Task: estimate the r2SCAN result for Pd5 Te2 (space group C2/c).
Answer: ρλ along the worst axis 24.3 ×10⁻¹⁶ Ω m²

Task: estimate the r2SCAN result for Ga2 Mg3 Rh1 Y3 (space group P6̄2m) (remark: metallic, and in good metals electrons carry most of the heat).
Answer: ratio of bulk to shear moduli (K/G) 1.81, longitudinal sound velocity 4.97 km/s, transverse elastic wave velocity vt 2.80 km/s, average sound velocity 3.11 km/s, Debye temperature 331 K and minimum lattice thermal conductivity κ_min 0.75 W/m·K

Q: What does r2SCAN give for Ni1 Pt6 Si2 (space group C2/m)?
A: The hyperbolic spectral bandwidth Δ(ħω) is 0.00 eV and the absorptive part ε2 of the interband dielectric function averaged from 800 to 2500 nm is 48.

Q: What does r2SCAN shifted to the HSE06 gap give for O9 Ru2 Sr3 Zn1 (space group P2₁/c)?
A: The refractive index at 589 nm for light polarized along b is 2.72, the refractive index at 589 nm nearly normal to the ab plane is 2.72 and the RI at 589 nm (vibration direction 4° from a) is 2.77.

Task: estimate the r2SCAN result for Cr1 Na2 Se6 Zr2 (space group C2/m).
Answer: critical temperature for antiferromagnetic order 11 K, magnetic transition temperature (MFA) 19 K and Curie-Weiss temperature θCW 0.58 K

Task: estimate the r2SCAN+U+rVV10 result for Br3 Cl1 Cu1 Fe1 (space group P1).
Answer: spacing between the uppermost valence band and the next one of like spin 0.01 eV

Q: What does HSE06 give for Ag2 Se4 Te3 (space group C2/c)?
A: The calculated electronic band gap is 0.00 eV.

Q: What does r2SCAN give for Ba1 Mg1 Zn3 (space group P4₂/mmc)?
A: The calculated electronic band gap is 0.00 eV.

Q: What does r2SCAN give for Sr2Ir3PtGa4 (space group P-4m2)?
A: The Re(ε) at 633 nm is -4.1 and the imaginary part of the dielectric constant at a wavelength of 633 nm is 21.

Q: What does r2SCAN+rVV10 give for P4 Rb6 Re1 (space group P6₃mc)?
A: The EFG tensor eigenvalue Vzz for Re is -1.54 ×10²¹ V/m², the EFG asymmetry parameter η at the Re site is 0.00, the absolute value of eQV_zz/h at the rhenium nucleus is 72.4 MHz and the highest ν_NQR(Re) is 21.7 MHz.

Q: What does r2SCAN give for Ge1 In2 Mg1 (space group P4/mmm)?
A: The hyperbolic spectral bandwidth Δ(ħω) is 0.00 eV and the absorptive part ε2 of the interband dielectric function averaged from 800 to 2500 nm is 53.

Q: What does r2SCAN give for Fe1 Si2 V1 (space group Immm)?
A: The V 3d electron count per atom (filled states) is 4.1, the V 3d-band center vs. EF (occupied states) is -2.15 eV, the Fe 3d electron count per atom (filled states) is 7.1, the Fe 3d-band center vs. EF (occupied states) is -2.62 eV, the Si 3p electron count per atom (filled states) is 2.9 and the Si 3p-band center vs. EF (occupied states) is -4.72 eV.